1. lanthanum nickel germanide (LaNi₂Ge) in Cmcm, biaxially strained by +1.6% in the (001) plane, cell otherwise fixed: PBEsol computed band gap 0.00 eV
2. β-PbO, ε_[001] = -0.8%, uniaxial: CAM-B3LYP computed band gap 5.89 eV; vs lab value: unstrained PbO (β-PbO massicot, orthorhombic, Pbcm): band gap 2.7 eV
3. potassium lithium strontium phosphide (K₂Li₂SrP₂) in R3̄m, -3% (0001) biaxial strain: HSE12s computed band gap 0.00 eV
4. V3GeO8 in Immm: r2SCAN-L computed band gap 0.00 eV